Calculated properties

formula	space group	functional	magnetic moment [μB per atom]
Mg4HfZrFe2Rh8	I4/mmm	DFT (LDA)	0.53